N absorbed interstitially below the stepped Mo(321) surface, least tightly bound of 3 adsorbed N per cell (5.4 per nm²), incorporated at its most favorable site up to 2.15 Å into the slab, with the others kept on the surface
functional: BEEF-vdW on rescaled rev-vdW-DF2 geometries
remark: the same calculation in rev-vdW-DF2 missed its lab check on pure metals
energy difference ΔE with respect to N at the surface adsorption site: 1.30 eV